DFT results

ordered BaSi1.75Ge0.25 (C2) was studied in DFT (PBEsol), where its average distance from Ge to its 3 nearest neighbors equals 2.595 angstrom and its average distance from Si to its 3 nearest neighbors equals 2.505 angstrom.
GeSi3C3Sn (Pm) was studied in DFT (PBE), where its average distance from Ge to its 3 nearest neighbors equals 2.527 angstrom.